Simulation summary

Task: estimate the r2SCAN meta-GGA result for RbSrSi₂NH₆F₂₂ (P1).
Answer: formation energy from the elements -2.32 eV per atom

Task: estimate the r2SCAN meta-GGA result for NaCr4N4 (I4/m).
Answer: crystallographic density Dx 5.08 g/cm³, energy above the lowest-energy combination of other phases 194 meV atom⁻¹, E_coh per atom 4.37 eV per atom and DOS at EF 0.53 per eV per atom

Q: What does r2SCAN+U give for Mn3SiO8 (C2/c)?
A: The cell volume per atom is 8.8 Å3/atom.

Q: What does r2SCAN meta-GGA give for the (001) face of Nb₃V₂Mn₇ (P4/mmm)?
A: The surface energy per unit area is 2.22 J m⁻².

Task: estimate the r2SCAN+rVV10 result for Be₂CON₂ (Pmn2₁).
Answer: calculated E_gap 0.87 eV

Task: estimate the r2SCAN meta-GGA result for Ti₂RhCu₂Ge₂Si₂ (P2₁2₁2₁).
Answer: crystallographic density Dx 6.80 g/cm³, energy above the lowest-energy combination of other phases 166 meV atom⁻¹, E_coh per atom 4.78 eV per atom and DOS at EF 0.36 per eV per atom

Q: What does r2SCAN+rVV10 give for the (001) surface of CrSBr (Pmmn)?
A: The surface energy per unit area is 0.13 J m⁻².

Q: What does r2SCAN meta-GGA give for Ta₂ON₂ (P4̄m2)?
A: The formation energy from the elements is -1.73 eV per atom.